Calculated properties

Ti₃C₂Si [P6₃/mmc] by HSE06 -> density of states within about 0.4 eV of the Fermi energy 0.248 states/eV per atom
Si3GeC6 [Cm] by MACE-MPA-0 (machine-learned potential) -> bulk modulus B 179 GPa
YCu₄Ga [Cmmm] by HSEsol -> density of states within about 0.4 eV of the Fermi energy 0.362 states/eV per atom
L12 ZrAl3 [Pm-3m], Hf substituting for Zr, 1 in 8 by r2SCAN -> density of states within about 0.4 eV of the Fermi energy 0.402 states/eV per atom
LaCu₂Au [Cmcm] by HSEsol -> bulk modulus B 81 GPa
Ta2Cr2O11 [R-3m], sheet, 1 layer by r2SCAN+D3(BJ) -> IP 8.7 eV
MgC₂(110) slab [P4₂/mnm], 11.1 Å slab by PBEsol -> specific surface energy 0.8 J/m²
Ca₂MnO₃ [Immm] by r2SCAN -> bulk modulus B 129 GPa
HfTiNbSn, (110) film, about 12 Å thick by HSE06 -> WF 4.5 eV
Ni₂BiSbAsP [P2₁] by r2SCAN -> density of states within about 0.4 eV of the Fermi energy 0.381 states/eV per atom, enthalpy of mixing ΔH_mix from the P21 end members Ni₂BiSbAs₂ and Ni₂BiSbP₂ 12.80 meV/atom
ordered Mg₀.₂₅Zn₀.₇₅O [Pmc2₁], nitrogen-on-oxygen substitution (site 1 of 4), 6.25% N-doped by BEEF-vdW -> total spin magnetic moment of the cell 1.001 Bohr magnetons, maximum local spin moment 0.498 Bohr magnetons
Ti₃MoRh₂ [P3̄m1], ruthenium-on-rhodium substitution (next to 8 Ti), 1 of 12 replaced by PBEsol -> density of states within about 0.4 eV of the Fermi energy 0.483 states/eV per atom
BaMo₃Te₃, slab model of the (0001) surface, thickness ≈ 11 Å by r2SCAN -> WF 3.3 eV
Y₂SnTe₄(001) slab [C2/m], 20.3 Å slab by PBEsol -> specific surface energy 0.9 J/m²
AgLaCdF₆ [P6̄] by HLE16 (remark: doubtful) -> orientationally averaged effective hole mass (harmonic average) 7.327 m_e
SrScSb(100) slab [P4/nmm], 9.0 Å slab by WC (remark: doubtful: it includes the strain energy of another functional's geometry) -> specific surface energy 1.0 J/m²
W2C [P-31m], Sc substituting for W, 1 in 18 by PBEsol -> energy of substitution -1.5 eV
infinite-layer BaCuO₂, neutral copper-site vacancy, supercell of 32 atoms by HSE06 -> density of states within about 0.4 eV of the Fermi energy 0.121 states/eV per atom
BaMoFeP₂(100) slab [I4̄m2], 5.8 Å slab by PBEsol -> density of states within about 0.2 eV of the Fermi energy 0.841 states/eV per atom, near-E_F spin polarization -25.98 %, maximum local spin moment 2.153 Bohr magnetons
ScAlN2 [Pm], neutral Al vacancy (site 1 of 4), 32-atom cell by r2SCAN (remark: doubtful) -> mean outward NN displacement Δr around the defect 0.222 Å, maximum displacement of a host atom from its unrelaxed position 0.313 Å
LaNbO₄ [I4₁/a], gallium-on-niobium substitution, 1 of 8 replaced by r2SCAN+D3(BJ)-ATM -> energy of substitution 8.4 eV
Cs₂AgIrCl₆ [Fm3̄m] by PET-OMat-S (machine-learned potential) -> bulk modulus B 28 GPa
K₂MgH₄(001) slab [I4/mmm], 20.1 Å slab by PBEsol (remark: doubtful: the cell may not be fully relaxed) -> IP 3.7 eV
LiAgMn₂Zr₂S₈ [Imm2] by BEEF-vdW (remark: not the ground state) -> maximum local spin moment 3.744 Bohr magnetons
K₂MgGeSe₄ [I4̄2m] by HSE06 -> theoretical band-gap energy 3.1 eV
LuBiO₄ [C2/c] by r2SCAN+D4 -> orientationally averaged effective hole mass (harmonic average) 2.909 m_e
PbF₃(001) slab [Fm3̄m], 13.5 Å slab by r2SCAN -> theoretical smallest direct gap 2.807 eV
In₂Al₃As₄Sb [Imm2] by PBEsol -> enthalpy of formation -0.3 eV/atom
V₂MoSe₆ [C2/m], ultrathin sheet, layer count 1 by LDA (remark: doubtful: it includes the strain energy of another functional's geometry) -> enthalpy of formation -0.6 eV/atom
FePdNi₄(100) slab [C2/m], 7.5 Å slab by PBEsol+DMFT -> maximum long-time d-shell magnetic moment in the paramagnetic phase 2.626 Bohr magnetons, max. instantaneous d moment 2.812 Bohr magnetons
VB [I41/amd], (110) surface, 6.3 Å film by r2SCAN -> specific surface energy 3.5 J/m²
ZnReF₆ [R3̄] by PBEsol -> m_e* 2.46 m_e